DFT results

hexagonal Gd₃In₂Mg₃Tl (space group P-62m) | DFT (r2SCAN) | principal component of the electric field gradient at the gadolinium site 12.2 ×10²¹ V/m² | quadrupole asymmetry parameter for gadolinium 0.96 | unsigned quadrupole coupling constant (QCC) of Gd 376 MHz | highest NQR transition frequency for Gd 215 MHz | principal component of the electric field gradient at the magnesium site -0.37 ×10²¹ V/m² | quadrupole asymmetry parameter for magnesium 0.87
Cs3Sr2PuO6 (space group C2/m) | r2SCAN shifted to the HSE06 gap | direct absorption edge (α = 1 μm⁻¹) 4.29 eV | computed optical absorption onset relative to E_g 1.17 eV | direct absorption edge (α = 10 μm⁻¹) 5.15 eV | absorption coefficient at 589 nm from direct transitions 0.00 per μm | ideal PCE at 0.5 μm absorber thickness (direct transitions only) 0.3 %
tetragonal CuPdSn₂Sr (space group I-4m2) | DFT (r2SCAN) | real part of the dielectric function at 633 nm -2.4 | optical dielectric constant (imaginary part, 633 nm) 7.4
La4MgIn12 (space group Im-3m) | DFT (r2SCAN) | L* value 86 | colour parameter a* -1 | b* coordinate in CIELAB colour space 5 | CIELAB chroma C* 5
Ca5(BO3)3F (space group Cm) | GW (G0W0@r2SCAN) | computed bandgap 7.32 eV
tetragonal BaCuRhSb₂ (space group P4/nmm) | DFT (r2SCAN) | average volume per atom 23.5 Å^3/atom
Cs6AuI2Br3 (space group C2/m) | r2SCAN+rVV10 | energy spacing of the two uppermost valence bands 0.57 eV
orthorhombic AgBi₂CuSe₄ (space group Pmn2₁) | r2SCAN+rVV10 | principal component of the electric field gradient at the copper site 2.66 ×10²¹ V/m² | quadrupole asymmetry parameter for copper 0.35 | unsigned quadrupole coupling constant (QCC) of Cu 14.2 MHz | highest NQR transition frequency for Cu 7.23 MHz
monoclinic F₆LiMo (space group C2/m) | r2SCAN+U | N_v at room temperature 2.2e+21 cm^-3 | E(VB) − E(VB−1) in the spin channel of the valence-band maximum 2.91 eV | separation of the valence-band edges of the two spin channels 2.97 eV
Rb2PbCl4 (space group Pbam) | r2SCAN+rVV10 | energy above the convex hull 18 meV/atom | cohesive energy of the solid 3.37 eV per atom | volumetric mass density 3.72 g/cm³ | formation energy with SOC -1.892 eV per atom
orthorhombic BeKS₃Sc (space group Cmcm) | DFT (r2SCAN) | number of electrons in occupied 3p states per K atom 6.0 | occupied K 3p band centre relative to the VBM -13.11 eV | number of electrons in occupied 3d states per Sc atom 1.6 | number of electrons in occupied 3p states per S atom 4.8 | occupied S 3p band centre relative to the VBM -2.10 eV
orthorhombic Au₂IrLa₅N (space group Cmc2₁) | DFT (r2SCAN) | principal component of the electric field gradient at the nitrogen site 1.50 ×10²¹ V/m² | quadrupole asymmetry parameter for nitrogen 0.53 | unsigned quadrupole coupling constant (QCC) of N 0.740 MHz | highest NQR transition frequency for N 0.652 MHz
orthorhombic GeIr₂Y₆ (space group Immm) | DFT (r2SCAN) | formation energy from the elements -0.70 eV per atom
hexagonal Pt₂SnTb (space group P6₃/mmc) | DFT (r2SCAN) | Drude plasma frequency 4.86 eV | √⟨v_F²⟩ 6.50 ×10⁵ m/s | λ × ρ_0 14.3 ×10⁻¹⁶ Ω m² | smallest intraband plasma frequency 3.49 eV | ħω_p (max) 5.42 eV | ρλ product along the best axis 12.0 ×10⁻¹⁶ Ω m²
tetragonal Ba₂MgRh₄Sb₃ (space group P-4m2) | DFT (r2SCAN) | N(E_F) with SOC 0.72 per eV per atom
monoclinic GeKRbSSe₂ (space group C2/m) | r2SCAN+rVV10 | average volume per atom 30.8 Å^3/atom